First-principles data

(101) surface of α-cristobalite SiO2 with 4.9 Q³ silanols/nm², band of the C-C stretch of CH bonded to two C and Hf (the lower in wavenumber of 2 such; one mode per cell) at the reacting site after the step O-Hf(C5H5)(NMe2)2* → O-HfH(C5H5)(NMe2)* + MeN=CH2 (earlier: HfCp(NMe2)3 binds at O-H and loses NMe2 as HNMe2), A_cell = 1.6 nm²
functional: DFT (PBEsol)
remark: not checked against measurements; the product may have lower forms; rough, from few k-points
IIR per cell (in-plane, x + y): 0.1 km/mol